According to PBEsol on rescaled r2SCAN geometries, decohesion at a (111) layer of sulfur atoms substituting for rhodium in cubic Rh in Fm-3m, #225 (4.0 S atoms/nm² (1 per 4 primitive surface cells), charge-neutral supercell, cleaved between atomic layers 2.19 Å apart) (remark: the same calculation in r2SCAN missed its lab check; may be of another magnetic state) has a segregation energy per S atom from the bulk to the relaxed fracture surface (negative for an embrittler) of -1.65 eV and a relative change in relaxed cleavage energy compared with the pristine crystal of -21.7 %.